Simulation summary

According to HSEsol, Ru4NiPt3P4 in No. 215 has a volume of 13.6 Å^3/atom.